First-principles data

At the DFT (r2SCAN) level, neutral antisite Au on the In sublattice in Au2 Ga2 In1 (P6_3/mmc) (relative to the pure elements, supercell of 30 atoms) shows an energy of formation of 0.87 eV.